formula & space group & system & functional & remark & result \\
\hline
Y$_2$CH$_2$ & I$\bar{4}$m2, no. 119 & - & mBJ & - & conduction-band effective mass 6.51 m₀ \\
AlRu$_2$Nb & Fm$\bar{3}$m, no. 225 & - & DFT-PBE & - & DOS near E$_F$ (about ±0.2 eV) 0.075 states/eV per atom \\
CuAu-ordered GaP$_{0.5}$As$_{0.5}$ & - & (001) biaxial strain, ε = -1% & DFT-PBEsol & - & frequency of the lowest Γ-point optical mode (negative values denote imaginary frequencies) 82.44 cm-1 \\
ordered W$_{0.25}$Mo$_{0.75}$ & Pmma, no. 51 & +2.4% [001] uniaxial strain & DFT-PBEsol & - & longest W bond length in the first coordination shell 2.760 Å; mean strain normal to the load axis -0.682 % \\
Ag$_7$InO$_4$ & C2/m, no. 12 & - & DFT-PBE & - & computed band gap E$_g$ 0.00 eV \\
ordered TiGa$_{0.5}$Al$_{0.5}$ & Cmmm, no. 65 & - & MACE-MPA-0 (machine-learned potential) & without LO-TO splitting & ω$_{max}$(Γ) 307 cm-1 \\
NiPdIrFe & Pmmm, no. 47 & - & MACE-MPA-0 (machine-learned potential) & without LO-TO splitting & ω$_{max}$(Γ) 217 cm-1 \\
PtCrO2 & R-3m & - & DFT-PBEsol & not the ground state & atomic volume 11.0 A^3/atom \\